Computed values

Compound & Symmetry & Method & Formation energy [eV atom⁻¹] \\
\hline
CoTc3 & Pmmn & r2SCAN & 0.01 \\
Zn7Zr4Li & P2/m & r2SCAN & -0.31 \\
Mn4(OH)9F7·H2O & P1 & r²SCAN+rVV10 & -1.69 \\
W3TeS5 & Cm & r²SCAN+rVV10 & -0.76 \\